DFT results

CH3C(C)CH* → CH2C(C)CH* + H* on Ru(10-15) by RPBE//rev-vdW-DF2 (remark: not checked against measurements) => ΔE of reaction with adsorbates at infinite separation 0.40 eV